Calculated properties

[HISS] •Si≡C3 defect near the Al2O3/4H-SiC(0001) interface, 0.8 Å into the 4H-SiC from interface 1, the Si face, (0001), of 4H-SiC against Al2O3, total charge +1, reaction: Si-H + H in a bond of the channel → bare Si + H2 (remark: one path at one site in one model; an end point may not be fully relaxed; the path dips below its end; the same calculation in HSE06 missed its lab check): energy of the final state relative to the neutral dangling bond alone, H2 in the gas and a hole at the valence edge of 4H-SiC = -2.09 eV